Calculations on an O atom (bonded to 2 In and 2 Zn; 3.49 Å from the defect) at an O vacancy holding two H (charge 0; as one H on metal and a hydroxyl; the missing O was bonded to 3 In; nearest metals In at 2.0 Å, In at 2.1 Å, In at 2.3 Å, Zn at 3.0 Å and Zn at 3.2 Å) in am-InGaZnO4 with r2SCAN (remark: such values missed their lab check; a learned potential made the glass; it may ionize in a larger cell; includes a lasting rearrangement of the glass; the sign means little, as η is near 1) yield an oxygen-17 quadrupolar coupling C_Q of -2.18 MHz and a quadrupolar asymmetry parameter ηQ of 0.97.